According to MS-PBEl, a neutral tin antisite on the magnesium site ($\mathrm{Sn_{Mg}}$) in MgSn$_2$ (R32, rhombohedral) (24-atom simulation cell, Sn-rich chemical potentials) (remark: doubtful: it includes the strain energy of another functional's geometry) has a defect formation energy of -0.09 eV.
According to PBEsol, the neutral copper interstitial ($\mathrm{Cu_{i}}$) in BaSrGa$_4$O$_8$ (P-31m, trigonal) (42-site supercell, all Δμ = 0 relative to the elemental phases) has a defect formation energy of 3.33 eV.
According to r2SCAN+SOC, a neutral zinc monovacancy ($\mathrm{V_{Zn}}$) in Hg$_3$ZnSe$_2$Te$_2$ (Pm, monoclinic) (32-site supercell, all Δμ = 0 relative to the elemental phases) (remark: doubtful: it includes the strain energy of another functional's geometry) has a defect formation energy of 1.83 eV.
At the PET-OMat-S (machine-learned potential) level, a neutral phosphorus monovacancy ($\mathrm{V_{P}}$) in Y$_6$GeP$_2$Se$_3$ (P-1, triclinic) (36-site supercell, all Δμ = 0 relative to the elemental phases) shows a defect formation energy of 4.00 eV.